DFT results

HfZrO4 in Pc, W on Hf's site next to a vacancy of O, polar orthorhombic phase, Hf and Zr in alternate (001) planes, charge 0, spin 1, on the O site with 2 Hf and 2 Zr at a mean 2.19 Å, about C1 symmetry, nucleus: O with 1 W at 2.07 Å, 1 Hf at 2.12 Å and 1 Zr at 2.12 Å, 2.07 Å from the atom with the most spin by r²SCAN on HSE06 geometries => ¹⁷O nuclear quadrupole coupling e²Qq/h 2.45 MHz, atomic spin population (Voronoi partitioning) 0.074 electrons
monoclinic hafnium oxide, Nb_Hf-Si_Hf complex, charge -1, spin 1, about C1 symmetry, nucleus: O with 1 Si at 1.86 Å, 2 Hf at 2.23 to 2.36 Å and 1 Nb at 2.24 Å, 2.24 Å from the atom with the most spin by r²SCAN on HSE06 geometries => ¹⁷O nuclear quadrupole coupling e²Qq/h -3.93 MHz, atomic spin population (Voronoi partitioning) 0.048 electrons
magnesium oxide (MgO), N_O-N_O complex, charge +1, spin 1/2, about D2h symmetry, nucleus: O with 6 Mg at 2.05 to 2.19 Å, 2.78 Å from the atom with the most spin, mean of 4 alike by HSE06 (remark: this charge is never the stable one; the sign means little, as η is near 1) => ¹⁷O nuclear quadrupole coupling e²Qq/h 1.18 MHz, asymmetry parameter of the electric-field-gradient (EFG) tensor 0.91
rutile titanium dioxide, point defect Pd_Ti, charge -1, spin 1/2, about D2h symmetry, nucleus: O with 3 Ti at 1.94 to 1.96 Å, 4.56 Å from the atom with the most spin, mean of 2 alike by r²SCAN on HSE06 geometries => ¹⁷O nuclear quadrupole coupling e²Qq/h 1.15 MHz, atomic spin population (Voronoi partitioning) 0.006 electrons